Calculated properties

| Formula | Space group | Theory | Magnetic moment per atom [μ_B/atom] |
|---|---|---|---|
| Mo1 P4 Ru1 V2 | Pc, No. 7 | DFT-r2SCAN | 0.0 |
| CuNb(BO3)2 | R-3 | DFT-r2SCAN | 0.0 |
| B1 C1 Mo1 V1 | Cmcm, No. 63 | DFT-PBE | 0.0 |
| Ag3 O4 V1 | R-3, No. 148 | DFT-r2SCAN | 0.0 |